Computed values

OFR2 gives Bi substituting for Se (site 1 of 4) in NbWSe2Te2 [Cm] (25% Bi) (remark: doubtful: the average over energy may be far from the value at the Fermi level itself, and can even change the other way) a density of states within about 0.4 eV of the Fermi energy of 0.627 states/eV per atom.
DFT-HSE06 predicts that Hg replacing Ga (Hg$_\text{Ga}$) in CCr$_{2}$Ga MAX phase [#194] (sublattice concentration 1/8) (remark: doubtful: the cell isn't fully relaxed) has a density of states within about 0.4 eV of the Fermi energy of 0.284 states/eV per atom, a near-E$_{F}$ spin polarization of 5.18 %, a total spin magnetic moment of the cell of 44.45 Bohr magnetons and a maximum local spin moment of 2.767 Bohr magnetons.
DFT-HSE06 gives Ag replacing Pd (Ag$_\text{Pd}$) in tetragonal Nb$_{2}$Pd [#129] (sublattice concentration 1/8) a density of states within about 0.4 eV of the Fermi energy of 0.642 states/eV per atom.
r2SCAN+D3(BJ) predicts that Ge replacing In (Ge$_\text{In}$) in tetragonal InIr$_{2}$Nb$_{2}$ [#127] (sublattice concentration 1/6) has a density of states within about 0.4 eV of the Fermi energy of 0.481 states/eV per atom.
OFR2 predicts that Ag replacing vanadium (Ag$_\text{V}$) in C15 TaV$_{2}$ [#227] (sublattice concentration 1/16) has a density of states within about 0.4 eV of the Fermi energy of 0.869 states/eV per atom.
PBEsol+D3(BJ) predicts that a neutral La-site vacancy (V$_\text{La}$) (site 2 of 3) in orthorhombic La$_{5}$Si$_{2}$Te [#69] (supercell size: 32 atoms) has a density of states within about 0.4 eV of the Fermi energy of 1.044 states/eV per atom.
DFT-r2SCAN predicts that orthorhombic Ni$_{2}$Pt$_{3}$Sc [#65] has a density of states within about 0.4 eV of the Fermi energy of 0.901 states/eV per atom.
optB88-vdW predicts that Sb replacing Sn (Sb$_\text{Sn}$) in tetragonal La$_{4}$Se$_{3}$Sn [#139] (sublattice concentration 1/4) has a density of states within about 0.4 eV of the Fermi energy of 0.453 states/eV per atom.
N12 gives neutral Co on the Hf site (Co$_\text{Hf}$) in tetragonal Al$_{2}$Co$_{2}$HfIr$_{2}$Mn [#115] (supercell size: 32 atoms) a density of states within about 0.4 eV of the Fermi energy of 0.461 states/eV per atom, a near-E$_{F}$ spin polarization of 26.82 %, a total spin magnetic moment of the cell of 21.86 Bohr magnetons and a maximum local spin moment of 3.101 Bohr magnetons.
WC gives orthorhombic Al$_{6}$CoFe$_{5}$ [#65] a density of states within about 0.4 eV of the Fermi energy of 0.892 states/eV per atom, a near-E$_{F}$ spin polarization of -40.78 % and a maximum local spin moment of 1.555 Bohr magnetons.
DFT-r2SCAN predicts that a neutral S-site vacancy (V$_\text{S}$) (site 3 of 3) in monoclinic NbS$_{3}$TeW [#6] (supercell size: 36 atoms) has a density of states within about 0.4 eV of the Fermi energy of 0.415 states/eV per atom.
WC predicts that A15 Mo$_{3}$Si has a density of states within about 0.4 eV of the Fermi energy of 0.491 states/eV per atom.
DFT-r2SCAN predicts that Ni replacing Cr (Ni$_\text{Cr}$) (next to 2 Cr and 6 V) in orthorhombic Cr$_{3}$Mn$_{2}$V$_{3}$ [#47] (sublattice concentration 1/12) has a density of states within about 0.4 eV of the Fermi energy of 0.628 states/eV per atom.
vdW-DF2 gives a neutral Sb-on-Ag antisite (site 5 of 6) in Ag11CuSn3Sb [Pmm2] (32-atom cell) a density of states within about 0.4 eV of the Fermi energy of 0.283 states/eV per atom.
DFT-HSE06 gives tetragonal Ge$_{2}$MgRu$_{2}$ [#127] a density of states within about 0.4 eV of the Fermi energy of 0.285 states/eV per atom.
DFT-r2SCAN predicts that Mg2Zr4In9Pb [Cm] (close pair) has a density of states within about 0.4 eV of the Fermi energy of 0.456 states/eV per atom and a pair interaction energy E$_{int}$ (negative values indicate attraction) of -0.049 eV.
DFT-r2SCAN gives I replacing Te (I$_\text{Te}$) (site 2 of 2) in mitrofanovite Pt$_{3}$Te$_{4}$ (sublattice concentration 1/16) a density of states within about 0.4 eV of the Fermi energy of 0.324 states/eV per atom.
DFT-PBEsol predicts that a vanadium atom occupying a Mo lattice site in double perovskite Ba2CoMoO6 (1-in-4 replacement) has a density of states within about 0.4 eV of the Fermi energy of 0.358 states/eV per atom, a near-E$_{F}$ spin polarization of -75.17 %, a total spin magnetic moment of the cell of 12.99 Bohr magnetons and a maximum local spin moment of 2.676 Bohr magnetons.
DFT (LDA) gives Ni substituting for Pt (next to 6 Te) in Pt2Te3 [R-3m] (1 in 16) a density of states within about 0.4 eV of the Fermi energy of 0.391 states/eV per atom.
DFT-HSE06 gives monoclinic Re$_{2}$Si$_{16}$Ta$_{9}$ [#5] (dopant pair: middle) a density of states within about 0.4 eV of the Fermi energy of 0.290 states/eV per atom.
DFT (LDA) predicts that As replacing P (As$_\text{P}$) (site 1 of 3) in hexagonal Ce$_{2}$Fe$_{12}$P$_{7}$ [#174] (sublattice concentration 1/14) has a density of states within about 0.4 eV of the Fermi energy of 1.015 states/eV per atom, a near-E$_{F}$ spin polarization of 1.55 %, a total spin magnetic moment of the cell of 1.007 Bohr magnetons and a maximum local spin moment of 0.365 Bohr magnetons.
DFT-HSE06 predicts that rhombohedral Co$_{3}$CuTaTi [#160] has a density of states within about 0.4 eV of the Fermi energy of 0.652 states/eV per atom.
r2SCAN+D3(BJ) predicts that ZrNb2MoS8 [Imm2] (remark: doubtful: the cells may be in different spin or electronic states, so their differences needn't come from the stated change) has a density of states within about 0.4 eV of the Fermi energy of 0.621 states/eV per atom, a near-E$_{F}$ spin polarization of -2.84 % and a maximum local spin moment of 0.115 Bohr magnetons.
DFT (LDA) predicts that PdTa2S4Te2 [C2/m] has a density of states within about 0.4 eV of the Fermi energy of 0.219 states/eV per atom.